| Compound | System | Functional | Remark | Result |
|---|---|---|---|---|
| initially bare W(110), after adsorbing 14.2 F per nm² | 0.85 nm² cell | r2SCAN+rVV10 | this method missed its lab check on level shifts | WF 5.53 eV; modification-induced work function change, ΔΦ 0.59 eV |
| neutral Cl atom interacting with a neutral W atom in vacuum | state: lowest found, ratio: interaction energy / unscreened nuclear repulsion energy | scalar-relativistic r2SCAN | not checked against measurements | V(r)/[Z₁Z₂e²/(4πε₀r)] at a separation of 0.7 Å 0.0214; V(r)/[Z₁Z₂e²/(4πε₀r)] at a separation of 0.8 Å 0.0150; V(r)/[Z₁Z₂e²/(4πε₀r)] at a separation of 0.9 Å 0.0104 |
| β-silicon nitride | diffusion of interstitial Fe, path: the lowest for long-range travel along one line, charge 0 | HSE06 | the supercell may bias an open shell's anisotropy; not checked against measurements | dE_m/dε for in-plane biaxial strain, (001) plane (ε > 0 in tension) -62 meV/%; minimum strain derivative of the migration barrier over orientations, uniaxial stress along [100] (tensile strain positive) -33 meV/%; highest change in migration barrier per unit tensile strain over all orientations, uniaxial stress along [100] -4 meV/% |
| Si(100)-(2×1):F with one F on each dimer atom | etch step (*Si)2(*SiF)SiF + HF(g) → (*Si)2SiF2 + *SiHF (HF breaking the Si-Si dimer bond), A = 1.18 nm² per surface cell | r2SCAN+rVV10 | - | ZPE(TS) − ZPE(adsorbed state) -0.08 eV; ZPE correction to the transition-state energy (vs. separated reactants) -0.02 eV; zero-point correction to the adsorption energy before reaction 0.06 eV; zero-point contribution to the reaction energy, referenced to the separated reactants and taken to the product 0.04 eV |